With a tunnelling model on r²SCAN (VASP, relaxed), we obtain for the antimony impurity occupying germanium site 5 in plane 3, surrounded by 1 Ge and 3 Si, at an amorphous Ti0.50(Si,Ge)0.50 contact on Si0.5Ge0.5 (wide sample 6) a base-10 logarithm of the contact resistivity in Ω·cm² of -9.17.

Calculations on In in a void on the film side of the a-Ti0.50Si0.50/Si interface (sample 3, site 1, coordinated by 4 Ti and 6 Si) with a tunnelling model on r²SCAN (VASP, relaxed, spin orbit: False) yield a base-10 logarithm of the contact resistivity in Ω·cm² of -8.40.

With a tunnelling model on HSE06 + spin-orbit coupling, we obtain for P_Si in the film at the a-Ti0.50(Si,Ge)0.50/Si0.5Ge0.5 interface (sample 11, site 1, coordination: 2 Ge, 2 Si) a base-10 logarithm of the contact resistivity in Ω·cm² of -8.72.

With a tunnelling model on r²SCAN (VASP, relaxed), we obtain for substitutional Al on Ge site 4 (2 Ti, 3 Ge and 1 Si neighbors) in the amorphous Ti0.33(Si,Ge)0.67 contact film on Si0.5Ge0.5 (sample 4) a base-10 logarithm of the contact resistivity in Ω·cm² of -8.90.

With a tunnelling model on HSE06 (our DFT code, unrelaxed), we obtain for P for Si in plane 5 (site 1, with 4 Si as neighbours) at a contact of amorphous Co0.50Si0.50 on Si, sample 1 a base-10 logarithm of the contact resistivity in Ω·cm² of -9.41.

With a tunnelling model on HSE06 + spin-orbit coupling, we obtain for As for Si in plane 1 (site 3, with 2 Ti, 2 Ge and 2 Si as neighbours) at a contact of amorphous Ti0.33(Si,Ge)0.67 on Si0.5Ge0.5, sample 4 a base-10 logarithm of the contact resistivity in Ω·cm² of -9.05.

With a tunnelling model on r²SCAN (VASP, relaxed), we obtain for As_Si at the a-Ti0.33Si0.67/Si contact (plane 2, site 3, 4 Si neighbours, sample 1) a base-10 logarithm of the contact resistivity in Ω·cm² of -9.29.

With a tunnelling model on r²SCAN (VASP, relaxed, spin orbit: False), we obtain for In in a void of the film (site 1, with 4 Ge and 3 Si as neighbours) at a contact of amorphous Ti0.33(Si,Ge)0.67 on Si0.5Ge0.5, sample 1 a base-10 logarithm of the contact resistivity in Ω·cm² of -9.09.

Calculations on the B-doped a-Ti0.50(Si,Ge)0.50/Si0.5Ge0.5 contact (sample 1, dopant on Ge site 3 in plane 3, with 2 Ge and 2 Si neighbors) with a tunnelling model on HSE06 + spin-orbit coupling yield a base-10 logarithm of the contact resistivity in Ω·cm² of -9.21.

Calculations on the Se impurity occupying Si site 4 in the amorphous Ti0.50Si0.50 contact film on Si (sample 6, neighbouring atoms: 6 Ti and 1 Si) with a tunnelling model on r²SCAN (VASP, relaxed) yield a base-10 logarithm of the contact resistivity in Ω·cm² of -9.35.

With a tunnelling model on r²SCAN (our DFT code, unrelaxed, k points: 4), we obtain for Ga_Si at the a-Co0.50Si0.50/Si contact (plane 3, site 1, 4 Si neighbours, sample 3) a base-10 logarithm of the contact resistivity in Ω·cm² of -9.34.

With a tunnelling model on r²SCAN (VASP, relaxed), we obtain for B for Si in plane 3 (site 1, with 4 Si as neighbours) at a contact of amorphous Ti0.50Si0.50 on Si, sample 14 a base-10 logarithm of the contact resistivity in Ω·cm² of -9.15.